When an O atom (neighbours Zn at 1.88 Å (which has 4 O), Zn at 1.88 Å (3 O), In at 2.05 Å (5 O); 2.49 Å from the defect) at an O vacancy holding one H (charge +1; as H on metal; the missing O was bonded to 1 In, 1 Ga and 1 Zn; nearest metals Ga at 1.7 Å, Zn at 2.1 Å, In at 2.3 Å, Zn at 2.8 Å and Zn at 3.0 Å) in a-InGaZnO4 is calculated with HSE06 on r2SCAN geometries (remark: such values missed their lab check; a learned potential made the glass), the quadrupole coupling C_Q of ¹⁷O is 4.04 MHz and the field-gradient asymmetry η is 0.40.

We ran r2SCAN+rVV10 on the reaction [C4H3N]H* + Hf(NMe2)4 → [C4H3N]Hf(NMe2)3* + HNMe2 (Hf(NMe2)4 = tetrakis(dimethylamido)hafnium) at a full inhibitor layer of pyrrole (bound by pyrrole → C4H4N* + ½ H2; 4.7 per nm²) on clean W(110) (1.48 nm² cell) (remark: an unconfirmed saddle) and found that its Bader charge of the reacting H atom at the transition state is 0.48 e and its Bader charge of the reacting Hf atom at the transition state is 2.40 e.

We ran PBEsol on r2SCAN geometries on one impact of a neutral 75 eV Ar atom on free monolayer of h-BN (incident along the normal, aimed at a point 0.1 Å from the highest B atom, on a line that passes 0.10 Å from B at the top and 1.38 Å from N at the top, slab at 0 K) (remark: not checked against measurements; one trajectory, not a mean) and found that its lasting energy change (of the relaxed slab and whatever left it, at rest, over the untouched slab and the free projectile) is 16.98 eV.

We ran ωB97M-V//ωB97X-D3(BJ) on the MoH(CO) + CO dissociation channel of the isolated MoH(CO)2 molecule (remark: not checked against measurements) and found that its bond dissociation energy at 0 K is 1.51 eV.

When CH3C(CH2)CHC(CH3)CH2O* + O* -> CH3C(CH)CHC(CH3)CH2O* + OH* on Ru (0001) is calculated with RPBE//rev-vdW-DF2, the activation barrier from the separately adsorbed reactants is 1.42 eV.

When the H3PO4-facilitated rupture of the Si–N linkage Si(NH2)2-NH by H2O in a cyclic Si(NH2)2NH(SiH2NH) cluster model of silicon nitride under aqueous conditions (3 further explicit waters, etchant at 1 mol/L, associative path) is calculated with ωB97M-V/SMD//B3LYP-D4 (remark: this method missed its lab check), the Gibbs energy of the third intermediate relative to the separated reactants (adduct, 25 °C) is -63.3 kJ/mol, the Gibbs energy of the fourth transition state relative to the separated reactants (Si-O forms and H transfer, 25 °C) is -32.0 kJ/mol, the Gibbs energy of the fourth intermediate relative to the separated reactants (adduct, 25 °C) is -107.4 kJ/mol, the Gibbs energy of the fifth transition state relative to the separated reactants (Si-O breaks, 25 °C) is -21.8 kJ/mol, the Gibbs energy of the fifth intermediate relative to the separated reactants (adduct, 25 °C) is -75.3 kJ/mol and the Gibbs energy of the sixth transition state relative to the separated reactants (Si-N breaks, 25 °C) is -66.8 kJ/mol.

When tetragonal (P42/nmc) Hf0.5Zr0.5O2 with Ti on 6.25% of the cation sites (clamped to the polar phase's (111) plane at +2% biaxial strain, in its own lowest orientation, one quasi-random Hf15Zr15Ti2O64 cell) is calculated with r2SCAN+rVV10 (remark: this method missed its lab check; the tetragonal cell is distorted, and is tetragonal only on average), the mean static permittivity (at fixed strain) is 45.5, the static permittivity normal to the film (at fixed strain, with its fourfold axis at about 55° to the film's normal) is 31.9, the lowest principal static permittivity (at fixed strain) is 18.9, the middle principal static permittivity (at fixed strain) is 38.8 and the highest principal static permittivity (at fixed strain) is 78.9.

We ran r2SCAN+rVV10 on MoCl5 adsorbed on a full inhibitor layer of aniline (bound by aniline → C6H6N* + H*; 1.7 per nm²) on bare amorphous HfO2 (1.19 nm² cell) (remark: one patch of a glass that a learned potential made) and found that its shortest distance from the molecule's Cl to the surface's Hf is 2.61 Å, its shortest distance from the molecule's Mo to the surface's O is 1.80 Å, its height of the precursor's Mo above the undisturbed layer's top heavy atom is -0.9 Å and its net Bader charge of the adsorbed molecule is -0.47 e.

When the third intermediate in the aqueous cleavage of the Si-O bond of SiF3-OSi(OH)3 (a cluster model of SiO2) by water (helped by NH3) (3 further explicit waters, etchant at 1 mol/L, associative path; at this point: adduct) is calculated with ωB97M-V/SMD//B3LYP-D4, the Si-O Wiberg bond order (bond to the leaving group) is 0.57, the intrinsic atomic orbital charge on the central Si is 1.95 e and the intrinsic atomic orbital charge on the leaving O is -1.04 e.

When wurtzite AlN with 16.7% In on the cation sublattice ((0001) film at +3% biaxial strain, one quasi-random Al40In8N48 cell) is calculated with DFT (r2SCAN) (remark: not checked against measurements), the longitudinal sound speed along c at open circuit is 9.01 km/s.

When the gas-phase dissociation SnCl3(SMe)⁻ → SnCl3 + SMe⁻ is calculated with ωB97M-V//ωB97X-D3(BJ) (remark: not checked against measurements), the dissociation energy at 0 K is 3.05 eV.

We ran r2SCAN+rVV10 on a gain peak (mostly the bend of NH bonded to two Si) in the infrared difference spectrum (after less before, reacting groups only, field normal to the surface, 20 cm-1 line width) of the step N-H* + SiMe3Cl → N-SiMe2Cl* + CH4 on β-phase Si3N4 (0001) surface with areal densities of 6.0 NH2/nm² and 6.0 NH/nm² (1.5 nm² cell) (remark: such values missed their lab check in r2SCAN+rVV10; the product may have lower forms) and found that its harmonic wavenumber is 1288 cm-1.